Computed values

At the r2SCAN+rVV10 with HSE06 band edges level, Fm-3m KF(100) on I-42d CuInS2(101), fit 2 shows a valence band offset of the film with respect to the substrate of -3.20 eV and a conduction band offset of the film with respect to the substrate of 4.01 eV.
At the r2SCAN+rVV10 with HSE06 band edges level, ZnRh2O4(100) on a CaHBr(001) substrate shows a valence band offset of the film with respect to the substrate of 1.10 eV and a conduction band offset of the film with respect to the substrate of -1.12 eV.
At the r2SCAN+rVV10 with HSE06 band edges level, I4/mmm Sr3Ti2O7(001) on Pm-3m LaAlO3(100) shows a valence band offset of the film with respect to the substrate of 0.276 eV and a conduction band offset of the film with respect to the substrate of -1.14 eV.
According to r2SCAN+rVV10 with HSE06 band edges, Na3Sb(0001) on an Y2SiO5(11-1) substrate, lattice match 2 has a valence band offset of the film with respect to the substrate of 4.08 eV and a conduction band offset of the film with respect to the substrate of -1.59 eV.